DFT results

Within r²SCAN with HSE06 band edges, Li substituting for Zn (LiZn) in YZn₃N₃ [P6₃/mmc] (site 4f, (x, y, z) = (1/3, 2/3, 0.63), μ_i set by the compound's decomposition phases) is found to have a formation energy with Fermi level at valence band top (charge 0) of 1.21 eV and a formation energy with Fermi level at valence band top (charge -1) of 1.24 eV.